With rev-vdW-DF2, we obtain for the surface reaction N(CH3)2(ads) + NH3(ads) → HN(CH3)2(ads) + NH2(ads) on Mo(110) (remark: not checked against measurements) a reaction energy (each species adsorbed separately) of -0.08 eV.
With r2SCAN+rVV10, we obtain for the reaction [C4H9S]* + Ru(tmm)(CO)3 → [C4H9S]Ru(tmm)(CO)2* + CO (Ru(tmm)(CO)3 = tricarbonyl(trimethylenemethane)ruthenium) at a full inhibitor layer of butanethiol (bound by BuSH → C4H9S* + ½ H2; 6.1 per nm²), less one molecule per cell, on bare Cu(111) slab (1.48 nm² cell) (remark: not checked against measurements) a reaction energy (from the separated reactants to the adsorbed products) of 1.28 eV and a reaction energy (from the separated reactants to the separated products) of 1.83 eV.
Calculations on the reaction Ir(Cp)* + O* → Ir* + cyclo[CH(O)CHCHCHCH]* on Ir(211) with rev-vdW-DF2 (remark: this method puts whole depositions too far uphill) yield a reaction energy (each species adsorbed separately) of 0.86 eV.
Calculations on CHCCHCCF2* → CCCHCCF2* + H* on the Al-terminated θ-CuAl2(001) surface with RPBE//rev-vdW-DF2 (remark: not checked against measurements) yield a reaction energy (each species adsorbed separately) of 0.89 eV.
Calculations on the reaction Sc(CH3)Cp2* + H* → ScCp2* + CH4* on Al/Sc-terminated Al3Sc(111) with optB88-vdW//rev-vdW-DF2 (remark: this method puts whole depositions too far uphill) yield a reaction energy (each species adsorbed separately) of -0.23 eV.
With RPBE//rev-vdW-DF2, we obtain for the surface reaction Al(CH3)2ClF(a) → Al(CH3)ClF(a) + CH3(a) over Al-terminated TiAl(110) (γ phase) (remark: this method puts whole depositions too far uphill) a reaction energy (each species adsorbed separately) of 0.11 eV.
With rev-vdW-DF2, we obtain for the reaction SiICH3* → CH3* + SiI* on Si-terminated C54-TiSi2(111) (remark: not checked against measurements) a reaction energy (each species adsorbed separately) of 0.36 eV.
Calculations on WF6* + Si* → WF5* + SiF* on W(110) with RPBE//rev-vdW-DF2 (remark: this method puts whole depositions too far uphill; an adsorbed state has a lower form, perhaps behind a barrier) yield a reaction energy (each species adsorbed separately) of -2.02 eV.
Calculations on the reaction Si-O + HCl → Si-Cl + H-O of one molecule with one Si-O bond in a-SiO2 (1 OH per 6 Si, Si36O75H6 supercell) (at one 1.6 Å bond picked as typical, with the attacked Si bonded to 4 O, and the leaving O to 2 Si at an angle of 150° to the bond) with r2SCAN+rVV10 (remark: this method missed its lab check on reaction energies; the glass is a bond-switching model) yield a reaction energy (from the free gas and the empty glass, negative if favourable) of 0.46 eV.
With optB88-vdW//rev-vdW-DF2, we obtain for the reaction Al(Me-amd)(CH3)* → Al(CH3)* + Me-amd* on Rh(111) (Me-amd: N,N'-dimethylacetamidinate) (remark: this method puts whole depositions too far uphill) a reaction energy (each species adsorbed separately) of 0.32 eV.
Calculations on the reaction O-H* + MoCl5 → O-MoCl4* + HCl at a full inhibitor layer of butylphosphonic acid (bound by BuPO3H2 + OH* → PC4H10O3* + H2O; 3.4 per nm²), less one molecule per cell, on amorphous TiO2 film surface with an areal OH density of 4.1/nm² (1.46 nm² cell) with r2SCAN+rVV10 (remark: not checked against measurements; one patch of a glass that a learned potential made; the reference layer relaxed to a lower form) yield a reaction energy (from the separated reactants to the separated products) of 1.07 eV.
Calculations on the reaction of adsorbed Si3H8 with adsorbed Cl to give adsorbed SiH3SiH2SiH2 and adsorbed HCl on Ni-terminated δ-Ni2Si(100), indexed with b < a < c with r2SCAN+rVV10//rev-vdW-DF2 (remark: not checked against measurements; an adsorbate has partly split) yield a reaction energy (each species adsorbed separately) of 0.42 eV.
With rev-vdW-DF2, we obtain for the reaction CH3N(C)CH2CH2NCH* → CH3N(C)CH2CH2N* + CH* on Al/Ni-terminated NiAl(110) (remark: not checked against measurements) a reaction energy (each species adsorbed separately) of -0.28 eV.
With rev-vdW-DF2, we obtain for the reaction Ta((CH3)3CN)* → TaN* + CH3C(CH3)CH3* on N-terminated ε-TaN(10-11) (remark: this method puts whole depositions too far uphill) a reaction energy (each species adsorbed separately) of -0.71 eV.
With HSE06-D3(BJ)//r2SCAN+rVV10, we obtain for the reaction H(g) + H* → H2(g) (abstraction by a radical) at a surface Si atom on H-terminated Si0.5Ge0.5(001)-(2×1), pseudomorphically strained to Si (−2.0%) (2.36 nm² cell) (remark: not checked against measurements; one random arrangement of the alloy) a reaction energy (from the separated reactants to the separated products) of -1.07 eV, a reaction energy (from the separated reactants to the adsorbed products, before desorption) of -1.12 eV and a desorption energy of the gaseous product of 0.05 eV.
Calculations on CH3CH2C(O)CHCCHCHCH* + O* → CH3CHC(O)CHCCHCHCH* + OH* on Ru(0001) with r2SCAN+rVV10//rev-vdW-DF2 (remark: not checked against measurements) yield a reaction energy (each species adsorbed separately) of 0.13 eV.
Calculations on the reaction O-H* + O-SiH2(NHtBu)* → (O)2SiH2* + tBuNH2 (later ligand exchange; following O-H* + SiH2(NHtBu)2 → O-SiH2(NHtBu)* + tBuNH2; the grafted Si is bonded to one O of the surface) on OH-covered a-SiO2 with 4.1 OH nm⁻² (1.45 nm² cell) with HSE06-D3(BJ)//r2SCAN+rVV10 (remark: not checked against measurements; one patch of a glass that a learned potential made) yield a reaction energy (to the separated products, at the best site found) of 0.39 eV.
Calculations on Ta–ligand bond scission in Ta(CH3C(CH2)CH3)F4* giving TaF4* + CH3C(CH2)CH3* over Al-terminated Al3Ta(110) with optB88-vdW//rev-vdW-DF2 (remark: this method puts whole depositions too far uphill) yield a reaction energy (each species adsorbed separately) of 0.08 eV.
Calculations on the reaction MoF6 → MoF5* + F* on bare amorphous Al2O3 substrate (1.11 nm² cell) with rev-vdW-DF2//r2SCAN+rVV10 (remark: not checked against measurements; one patch of a glass that a learned potential made) yield a reaction energy (from the separated reactants to the adsorbed products) of -2.23 eV.
With r2SCAN+rVV10, we obtain for the reaction P-O + HF → P-F + H-O of one molecule with one P-O bond in P2O5-SiO2 glass with an atomic ratio Si:P of 8:1 (model composition Si32P4O74) (lowest found in a search over such bonds) (remark: this method missed its lab check on reaction energies; the glass is a bond-switching model) a reaction energy (from the free gas and the empty glass, negative if favourable) of -0.76 eV.
Calculations on the reaction [C2H3O2]* + Hf(NO3)4 → NO3* + [C2H3O2]Hf(NO3)3 at a full inhibitor layer of acetic acid (bound by AcOH + NH2* → C2H3O2* + NH3; 4.3 per nm²) on a-Si3N4 surface bearing 4.3 NH2 groups and 4.3 NH groups per nm² (1.16 nm² cell) with optB88-vdW//r2SCAN+rVV10 (remark: not checked against measurements; its edge-sharing tetrahedra may be unusually reactive; one patch of a glass that a learned potential made; the slab has a lower form) yield a reaction energy (from the separated reactants to the separated products) of 0.95 eV.
Calculations on the reaction Si-O + H2 → Si-H + H-O of one molecule with one Si-O bond in amorphous Si40O40N18C10H14 cell representing SiOCN with 11 at.% H (lowest found in a search over such bonds) with PBE0-D3(BJ) on r2SCAN+rVV10 geometries (remark: the same calculation in r2SCAN+rVV10 missed its lab check on reaction energies; the glass is a bond-switching model) yield a reaction energy (from the free gas and the empty glass, negative if favourable) of -0.18 eV.
With HSE06-D3(BJ)//r2SCAN+rVV10, we obtain for the reaction O-H* + Hf(MeCp)2Me(OMe) → O-Hf(MeCp)2(OMe)* + CH4 (Hf(MeCp)2Me(OMe) = methoxo(methyl)bis(methylcyclopentadienyl)hafnium) at a full inhibitor layer of bis(dimethylamino)dimethylsilane (bound by SiMe2(NMe2)2 + H* → SiC4H12N* + C2H7N; 1.7 per nm²) on amorphous HfO2 with 6.7 OH per nm² (1.19 nm² cell) (remark: not checked against measurements; a surface atom is drawn up, over an unknown barrier; one patch of a glass that a learned potential made; the separated products may be too high) a reaction energy (from the separated reactants to the separated products) of -0.78 eV.
With RPBE//rev-vdW-DF2, we obtain for CH* → C* + H* on Ni(111) (remark: not checked against measurements) a reaction energy (each species adsorbed separately) of 0.58 eV.
With r2SCAN on r2SCAN+rVV10 geometries, we obtain for the reaction B-O + NH3 → B-NH2 + H-O of one molecule with one B-O bond in Si28B6P4O75 model of BPSG with three B and two P for every 14 Si (lowest found in a search over such bonds) (remark: the same calculation in r2SCAN+rVV10 missed its lab check on reaction energies; the glass is a bond-switching model) a reaction energy (from the free gas and the empty glass, negative if favourable) of -0.52 eV.
With r2SCAN+rVV10, we obtain for the etch step HBr(g) → Br (on 4 Nb) + H (on 3 Nb) (HBr breaking its H-Br bond) on Nb (110) surface, no adsorbates (1.23 nm² cell) (remark: not checked against measurements) a reaction energy (from the separated reactants to the product) of -4.07 eV.
With r2SCAN+rVV10//rev-vdW-DF2, we obtain for the reaction Co(Me-amd)* + H* → Co* + HMe-amd* on Co(0001) (HMe-amd: N,N'-dimethylacetamidine, Me-amd: N,N'-dimethylacetamidinate) (remark: this method puts whole depositions too far uphill) a reaction energy (each species adsorbed separately) of 0.46 eV.
With rev-vdW-DF2, we obtain for the reaction Si2H6* → SiH3SiH2* + H* on Si-terminated ZrSi2(021) (axes c < a < b) (remark: not checked against measurements; a pose with a barely broken bond is lower) a reaction energy (each species adsorbed separately) of -1.40 eV.
Calculations on the reaction tmm* → CH2C(CH)CH2* + H* on Mo/N-terminated β-Mo2N(001) (tmm: trimethylenemethane) with RPBE//rev-vdW-DF2 (remark: not checked against measurements; the program warned about an electronic state) yield a reaction energy (each species adsorbed separately) of 0.07 eV.
With RPBE//rev-vdW-DF2, we obtain for CNH2* dissociation to CNH* + H* over Si-terminated TiSi(210) (lattice constants b < c < a) (remark: not checked against measurements) a reaction energy (each species adsorbed separately) of 0.45 eV.
Calculations on the dissociation of adsorbed CH3NH into adsorbed CH3N and H on the Co/Si-terminated CoSi2(110) surface with RPBE//rev-vdW-DF2 (remark: not checked against measurements) yield a reaction energy (each species adsorbed separately) of 0.11 eV.
Calculations on the reaction O-H* + O-Hf(NEtMe)3* → (O)2Hf(NEtMe)2* + HNEtMe (later ligand exchange; following O-H* + Hf(NEtMe)4 → O-Hf(NEtMe)3* + HNEtMe; the grafted Hf is bonded to two O of the surface) on OH-covered a-InGaZnO4 with 6.9 OH nm⁻² (1.16 nm² cell) with r2SCAN+rVV10 (remark: not checked against measurements; one patch of a glass that a learned potential made) yield a reaction energy (to the separated products, at the best site found) of 0.92 eV.